r2SCAN meta-GGA gives FeMgY₂C in P4/mmm, #123 a mean Bader basin volume (Y) of 18.0 Å³, a mean Bader basin volume (Mg) of 24.2 Å³, a mean Bader basin volume (Fe) of 21.8 Å³ and a mean Bader basin volume (C) of 15.4 Å³.
r2SCAN meta-GGA gives Cu3Nb2O8 in P-1 a mean Bader basin volume (Cu) of 9.7 Å³, a mean Bader basin volume (Nb) of 9.4 Å³ and a mean Bader basin volume (O) of 12.7 Å³.